DFT results

Formula  System  Theory  Remark  Result
pair of neutral Pt and Pb atoms in vacuum  lowest electronic state found, spin-unrestricted  scalar-relativistic CCSD(T)  unlike r2SCAN's  number of excess majority-spin electrons at a distance of 1.5 Å 0.00
pair of neutral Be and Hg atoms in vacuum  lowest electronic state found, spin-unrestricted  scalar-relativistic CCSD(T)  unlike r2SCAN's  number of excess majority-spin electrons at a distance of 0.9 Å 0.00; number of excess majority-spin electrons at a distance of 1 Å 0.00; number of excess majority-spin electrons at a distance of 1.1 Å 0.00; number of excess majority-spin electrons at a distance of 1.2 Å 0.00; number of excess majority-spin electrons at a distance of 1.3 Å 0.00; number of excess majority-spin electrons at a distance of 1.4 Å 0.00
pair of neutral Sc and Au atoms in vacuum  lowest electronic state found, spin-unrestricted  scalar-relativistic r2SCAN  -  number of excess majority-spin electrons at a distance of 2.2 Å 2
pair of neutral Ca and Sb atoms in vacuum  lowest electronic state found, spin-unrestricted  scalar-relativistic MP2  unlike r2SCAN's  number of excess majority-spin electrons at a distance of 0.25 Å 3